vdW-DF-cx run on BaBiSb (space group P2_1/m, no. 11) finished: formation energy = -0.76 eV/atom